DFT results

DFT (r2SCAN) gives B$_{2}$NP in No. 187 an electron effective mass of 0.26 m₀.